Crystal; Symmetry; Theory; Remark; Heat of formation [eV atom⁻¹]
Cr₃NiSi₄; R3, No. 146; SevenNet-0 (machine-learned potential); -; -0.4
CoFe; R3̄m, No. 166; mBEEF; doubtful: it includes the strain energy of another functional's geometry; 0.0
HfVSe3Te; P3m1; r²SCAN+rVV10; -; -1.1
CF₅NS₂; P1̄, No. 2; GAM; doubtful: it includes the strain energy of another functional's geometry; -1.0
RbLiAuBr₄; Pmmm, No. 47; DFT-LDA; -; -1.3
CoNiSi₂; P2₁/m, No. 11; r²SCAN; -; -0.4
InGa3Tl4Se8; P3m1; rev-vdW-DF2; -; -0.3
ThCu₂As₂; P3̄m1, No. 164; MACE-MPA-0 (machine-learned potential); -; -0.6
Mo5Ag3; Cmm2; optB86b-vdW; doubtful: it includes the strain energy of another functional's geometry; 0.3
Ag₄In₃SbO₄S₄; I4mm, No. 107; vdW-DF-cx; doubtful: it includes the strain energy of another functional's geometry; -0.8
CsCoO₂; Fd3̄m, No. 227; r²SCAN+rVV10; -; -1.4
Ca2SeF2; P-3m1; DFT-LDA; -; -3.3
Sc₂MnCuSn₄; Amm2, No. 38; GGA-PBEsol; -; -0.3
Fe₆GaGe; P6̄m2, No. 187; SCAN; doubtful: it includes the strain energy of another functional's geometry; -0.1
Ge₂Se₃; C2/c, No. 15; optB88-vdW; doubtful: it includes the strain energy of another functional's geometry; -0.1
Rh₄Zn₃Sb; I4/mmm, No. 139; r²SCAN+SOC; -; -0.5